Formula  Space group  Theory  Result
Bi<sub>2</sub>CuSe<sub>4</sub>O<sub>12</sub>  P2<sub>1</sub>/c  r2SCAN  absolute local spin moment on Cu including SOC 0.67 μ_B; total m<sub>s</sub> (with SOC) 1.00 μB per formula unit
Cu<sub>2</sub>LaBa<sub>2</sub>TlO<sub>7</sub>  Pmm2  r2SCAN+U  absolute local spin moment on Cu including SOC 0.58 μ_B
FrCmCl<sub>4</sub>  P-1  r2SCAN+rVV10  Cm-site μ<sub>spin</sub> magnitude (incl. SO coupling) 6.51 μ_B
AuPtPdCo  P4mm  r2SCAN  absolute local spin moment on Co including SOC 2.30 μ_B; absolute local spin moment on Pd including SOC 0.27 μ_B; absolute local spin moment on Pt including SOC 0.33 μ_B